amorphous oxide of In and Zn in the atomic ratio 5:1, O atom (bonded to 3 In at 2.11 to 2.18 Å), defect-free, melt-quenched sample 1 by LAK on r2SCAN geometries (remark: such values missed their lab check; a learned potential made the glass) => NQCC C_Q for ¹⁷O 3.88 MHz
amorphous InGaZnO4 quenched at 270 K/ps, O atom (bonded to 1 In, 2 Ga and 1 Zn; 2.83 Å from the defect) at an O vacancy holding one H (charge -1; as H on metal; the missing O was bonded to 2 In and 1 Ga; nearest metals Zn at 1.5 Å, In at 1.9 Å, Zn at 2.1 Å, Zn at 2.6 Å and Ga at 3.0 Å) by r²SCAN (remark: such values missed their lab check; a learned potential made the glass; metals trap two of the electrons, and in HSE06 such forms are almost never as stable as charge +1; includes a lasting rearrangement of the glass) => NQCC C_Q for ¹⁷O -3.10 MHz, asymmetry parameter η of the electric field gradient tensor 0.49
amorphous oxide with a metal composition of In:Ga:Zn = 1:3:2, O atom (bonded to 1 In, 1 Ga and 1 Zn; 2.56 Å from the defect) at an O vacancy holding one H (charge -1; as H on metal; the missing O was bonded to 1 In and 3 Ga; nearest metals Ga at 1.8 Å, Ga at 2.2 Å, In at 2.2 Å, Ga at 2.4 Å and Ga at 3.0 Å) by LAK on r2SCAN geometries (remark: such values missed their lab check; a learned potential made the glass; metals trap two of the electrons, and in HSE06 such forms are almost never as stable as charge +1; includes a lasting rearrangement of the glass) => NQCC C_Q for ¹⁷O 3.64 MHz
amorphous oxide of In and Zn in the atomic ratio 1:1, O atom (bonded to 3 In and 1 Zn; 3.86 Å from the defect) at interstitial H (charge +1; as a hydroxyl; nearest metals Zn at 2.5 Å, In at 2.6 Å, In at 2.6 Å, Zn at 2.6 Å and Zn at 2.9 Å) by LAK on r2SCAN geometries (remark: such values missed their lab check; a learned potential made the glass; includes a lasting rearrangement of the glass) => NQCC C_Q for ¹⁷O 1.92 MHz